Task: estimate the HSE12s result for Hf2B (R-3m, no. 166).
Answer: computed band gap 0.00 eV

Task: estimate the LDA result for Ag2MgHgF6 (R-3, no. 148).
Answer: computed band gap 0.86 eV

Task: estimate the HSE06 result for HfAuCu4 (F-43m, no. 216) ((001) biaxial strain, ε = -1%).
Answer: computed band gap 0.00 eV

Task: estimate the HSE06+D3 result for BiNO2F6 (Cmmm) (at 1.5 GPa).
Answer: computed band gap 5.20 eV

Q: What does DD-RSH-CAM give for MgCdZn4Se2Te4 (C222)?
A: The computed band gap is 2.41 eV.

Task: estimate the mTASK result for PbCdSe2 (R-3m, no. 166) (+1% strain applied along the [0001] axis).
Answer: computed band gap 1.28 eV

Task: estimate the TPSSh result for Sc2Ga3N5 (Imm2, no. 44) (same cell size and shape as Sc2Al3N5).
Answer: computed band gap 3.23 eV

Task: estimate the HLE17 result for In3PAsSb (Cm).
Answer: computed band gap 0.00 eV

Q: What does optB88-vdW give for Fe3PtMn2 (Cmmm, no. 65) (same cell size and shape as Fe3PtPd2)?
A: The computed band gap is 0.00 eV.

Task: estimate the r2SCAN-L result for Hf4C2SiSn (P-6m2).
Answer: computed band gap 0.00 eV

Q: What does rVV10 give for ZrMoGeS6 (P3m1)?
A: The computed band gap is 0.00 eV.

Task: estimate the HSE06 result for Na2PH (I4mm, no. 107) (same cell size and shape as Na2AsH).
Answer: computed band gap 2.02 eV

Task: estimate the DD-r2SCANH result for KNbF6 (potassium hexafluoroniobate) (Fm-3m, no. 225).
Answer: computed band gap 12.65 eV

Q: What does HSE12 give for delta-AuSn (-0.5% strain applied along the [0001] axis)?
A: The computed band gap is 0.00 eV.
When unstrained AuSn (B8_1, P63/mmc) is measured, the band gap is 0 eV (a metal, no gap).

Q: What does optB88-vdW give for Ta2MoLi (P4/mmm, no. 123)?
A: The computed band gap is 0.00 eV.

Task: estimate the LDA result for SnPbSi2 (R3m, no. 160).
Answer: computed band gap 0.00 eV